First-principles data

Within DFT-PBEsol, Cd2ZnSeTe2 (Imm2) is found to have an electron effective mass of 0.06 electron masses.
Within DFT (r2SCAN), TiN (titanium(III) nitride) (at the lattice parameters of ZrN) is found to have a density of states within about 0.2 eV of the Fermi level of 0.592 states/eV per atom and a mean Fermi velocity of 5.445 10⁵ m/s.
Within DFT-PBEsol, Ti4AlN3 (P63/mmc) (+3% uniaxial strain along [0001], other dimensions held) is found to have an energy relative to the unstrained cell of 11.12 meV/atom and a uniaxial stress, positive in tension of 10.73 GPa.
Within HSE06@PBE, Ag2ClBr (R-3m) is found to have a calculated band gap of 2.05 eV.
MgFeF4 (Cmmm) was studied in PET-OMat-S (machine-learned potential), where its lowest optical phonon at the zone centre (negative if imaginary) equals 63.07 cm⁻¹.
YLuTa$_{2}$O$_{8}$ (C2, #5) (+3% strain applied along the [010] axis) was studied in DFT (r2SCAN) (remark: doubtful), where its electron effective mass equals 1.46 electron masses.
Within PET-MAD-S 1.6+D3(BJ) (machine-learned potential), PbTiO$_{2}$S (P4/mmm, #123) is found to have a volume of 15.1 Å³ per atom.
B1 columbium carbide (-4.5% biaxial strain in (111), no Poisson relaxation) was studied in MEAM (force field), where its energy relative to the unstrained cell equals 132.2 meV/atom and its mean in-plane stress, positive in tension equals -43.69 GPa.